Within r2SCAN with a full core hole, the mean spectrum of 8 random O atoms in low-density amorphous InGaZnO4 (5.53 g/cm³) (no defects, quench #8, broadening = 1 eV, energy calibrated to expt. ZnO peak) (remark: not checked against measurements; a learned potential made the glass) is found to have a σ_abs at the only O K-edge peak of 0.94 Mb.